{"compound": "triclinic Bi25GaO39", "space_group": "P1, No. 1", "method": "HSE06", "E_form [eV atom⁻¹]": -1.14}
{"compound": "orthorhombic CaIrGa", "space_group": "Pnma, No. 62", "system": "(101) facet", "method": "the study of adsorption in HSE06 (starting from r²SCAN's structures)", "ΔE_O* (HSE06) [eV]": -0.64, "ΔE_C* (HSE06) [eV]": 2.21, "carbon adsorption energy minus oxygen adsorption energy with the HSE06 hybrid functional [eV]": 2.853}